At the HSE level, a neutral vacant Al site (site 1 of 3) in La2Au3AgAl4 (P-4m2, No. 115) (30-atom supercell) shows a density of states within about 0.4 eV of the Fermi level of 0.472 states/eV per atom. According to BEEF-vdW, a neutral Ni-on-As antisite in YNi4As2 (P4_2/mnm, No. 136) (28-atom supercell) has a density of states within about 0.4 eV of the Fermi level of 0.846 states/eV per atom. According to OFR2, a neutral vacant Ni site in MgRuNiGa (F-43m, No. 216) (32-atom supercell) has a density of states within about 0.4 eV of the Fermi level of 0.493 states/eV per atom. At the optB88-vdW level, the neutral H interstitial in Ca2PdAu (P4/mmm, No. 123) (32-atom supercell) shows a density of states within about 0.4 eV of the Fermi level of 0.466 states/eV per atom. According to HSE, Rh on the Si site in Mn5Si3-type Y5Si3 (1/12 substitution) has a density of states within about 0.4 eV of the Fermi level of 0.459 states/eV per atom. At the rev-vdW-DF2 level, Hf4ZnGa (P4/mcc, No. 124) shows a density of states within about 0.4 eV of the Fermi level of 1.144 states/eV per atom. According to GGA-PBEsol, 4Hb-tantalum disulfide has a density of states within about 0.4 eV of the Fermi level of 0.523 states/eV per atom. According to vdW-DF3-opt1, Cs2TcBr4I2 (I4/mmm) (remark: doubtful: a missing or small moment may come from starting with too little spin, or none) has a density of states within about 0.4 eV of the Fermi level of 0.882 states/eV per atom. At the TASK level, a neutral vacant Pd site (next to 8 Pd and 4 Zr) in ZrPd6Ga (P4/mmm, No. 123) (32-atom supercell) shows a density of states within about 0.4 eV of the Fermi level of 0.320 states/eV per atom. According to DFT-LDA, Pb on the Mo site in molybdenum mononitride (MoN) (P3m1, No. 156) (1/18 substitution) has a density of states within about 0.4 eV of the Fermi level of 0.532 states/eV per atom. At the HSE03 level, a neutral Sb-on-Nb antisite (site 2 of 5) in TaNb12Sb3 (Pmmm, No. 47) (32-atom supercell) (remark: doubtful: the average over energy may be far from the value at the Fermi level itself, and can even change the other way) shows a density of states within about 0.4 eV of the Fermi level of 0.576 states/eV per atom. According to HSE, Nb on the Ti site (14-fold site) in Ti2Pt2Cu2InAl (P-4m2, No. 115) (1/8 substitution) has a density of states within about 0.4 eV of the Fermi level of 0.194 states/eV per atom.